First-principles data

- CuPt-ordered GaP0.5As0.5, at 2 GPa: PBEsol+SOC electron effective mass 0.11 m0
- MoRh6Ga (space group P4/mmm): r²SCAN+SOC N(E) within ~0.2 eV of EF 0.614 states/eV per atom
- AgHgInTe3 (space group Cc): PET-OMat-S (machine-learned potential) polycrystalline shear modulus in the Voigt-Reuss-Hill approximation 13.11 GPa, Young's modulus (Voigt–Reuss–Hill average) 34.77 GPa, frequency of the highest optical mode at Γ in the computed cell 159.7 cm^-1, energy per atom referenced to the Cm-ordered phase with 71% unlike pairs -1.036 meV per atom, ν (Hill average) 0.326, longitudinal wave velocity of the polycrystalline aggregate 2.853 km s⁻¹
- Mn2IrRh2PtAl2 (space group P-4m2), ordering with P-4m2 symmetry, 100% of pairs unlike: DFT (LDA) magnetic moment per atom 1.10 μ_B/atom
- LiHg2TlTe4 (space group I-42m): DFT-r2SCAN calculated band gap Eg 0.47 eV
- BaGe3Te4 (space group Pm), -0.75% biaxial strain in the (100) plane: PET-OMat-S (machine-learned potential) atomic volume 32.4 Å³/atom
- Nb7C2N5 (space group Immm), -2% (010) biaxial strain: DFT-r2SCAN cell parameter a 3.060 Å, b lattice parameter 4.444 Å, lattice constant c 21.78 Å, calculated density 8.345 g/cc, mean nearest-neighbor separation 2.168 Å, min. N–1NN distance 2.163 Å
- HfZr4Zn (space group P4/mmm), +1.5% biaxial strain in the (100) plane: DFT-r2SCAN lattice constant c 12.70 Å, calculated density 7.673 g/cc, mean nearest-neighbor separation 3.051 Å, min. Zn–1NN distance 2.928 Å, distance from zinc to the furthest atom in its first coordination sphere 3.269 Å, out-of-plane strain normal to (100) -1.427 %